Simulation summary

Crystal; Case; Functional; Remark; Transition-state Hf–N distance (reacting atoms) [Å]; Shorter reacting N-H distance at the transition state [Å]; Larger reactive N-H separation at the transition state [Å]; Transition-state Hf–Cl distance (reacting atoms) [Å]; Transition-state H–Cl distance (reacting atoms) [Å]
non-crystalline Si₃N₄ with 4.3 surface NH₂ and 4.3 surface NH per square nanometer; "reaction N-H* + HfCl4 → N-HfCl3* + HCl at a full inhibitor layer of phenol (bound by phenol → C6H5O* + H*; 1.7 per nm²), slab cell with a surface area of 1.16 nm²"; r2SCAN+rVV10; "one patch of a glass that a learned potential made; the slab has a lower form"; 2.09; 2.46; 2.58; 4.42; 1.30